DFT results

| Compound | Symmetry | Case | Theory | Result |
|---|---|---|---|---|
| Al2MgO4 spinel | Fd-3m, No. 227 | copper at the magnesium position (Cu_Mg), sublattice concentration 1/8 | HSE06 | computed highest occupied to lowest unoccupied eigenvalue gap 3.293 eV; net spin magnetisation per cell 1 μ_B; largest single-site spin moment (m_max) 0.826 μ_B |
| orthorhombic Ga8P6AsSb | Amm2, No. 38 | neutral gallium on the phosphorus site (Ga_P) (site 3 of 3), 32-atom simulation cell | LDA | computed highest occupied to lowest unoccupied eigenvalue gap 0.000 eV |